DFT results

## AgZn₂GaO₄ (space group I-42m), substitutional calcium impurity at the silver site (CaAg), 1-in-4 replacement
PBEsol results
ΔE_sub: -4.93 eV

## GaAlBAs₃(100) surface (space group Imm2), film thickness 7.5 Å
r2SCAN+D3(BJ) results
conduction band minimum below the vacuum level: 4.55 eV

## Cu₂HgSnSe₃Te (space group Cm), neutral mercury-on-tin antisite defect (HgSn), 32-atom supercell
PBEsol+D3(BJ) results
N(E) within ~0.4 eV of E_F: 0.369 states/eV per atom

## Ag₆ZnGa (space group P4/mmm)
r2SCAN results
unit-cell parameter a: 4.106 Å
c-axis lattice parameter: 7.923 Å

## BiAs₃Se₆(010) surface (space group P2₁/m), film thickness 7.7 Å
HISS results
calculated direct gap E_g,dir: 1.405 eV

## CoPd₃Si₄ (space group Pm), substitutional nickel impurity at the cobalt site (NiCo), 1-in-4 replacement
HSE06 results
remark: doubtful: it includes the strain energy of another functional's geometry
ΔE_sub: -0.36 eV

## Ga₆PAs₅(010) surface (space group Cm), film thickness 11.9 Å
r2SCAN results
surface energy σ: 0.73 J/m^2

## AgAuS₂ (space group P2₁/c)
PBEsol results
ΔH_f: -0.09 eV atom⁻¹

## Ti₃InS₆ (space group P-3m1), neutral titanium vacancy (VTi) (site 2 of 2), supercell size: 30 atoms, reference: pure elements
HSE06 results
remark: doubtful: it includes the strain energy of another functional's geometry
defect formation enthalpy ΔH_f: 3.31 eV

## Ba₂Ca₂As₂O (space group I4/mmm), substitutional germanium impurity at the arsenic site (GeAs), 1-in-10 replacement
PBEsol+SOC results
remark: doubtful: the moment doesn't fit the electron count, so bands are partly filled on this k-mesh
net μ_spin per cell: 0.772 μB
largest on-site spin moment: 0.164 μB
largest magnitude of the atomic orbital moment μ_L: 0.003 μB

## CoCu4, (0001) film, about 10 Å thick ({111} on the underlying cubic axes), with Fe for the outermost Cu
PBEsol results
mean nearest-neighbor separation: 2.495 Å
thickness t measured between outermost atomic centres: 8.297 Å
d_NN between a substituted site and the rest of the film: 2.536 Å

## MoRh₄(110) surface (space group I4/m), film thickness 8.5 Å
PBEsol results
N(E) within ~0.2 eV of E_F: 1.265 states/eV per atom